DFT results

orthorhombic MoTi$_{2}$Ge$_{6}$ (C222, no. 21), (001) surface plane, 20.1 Å thick film by PBEsol => average DOS within approximately ±0.2 eV of the Fermi level 0.580 states/eV per atom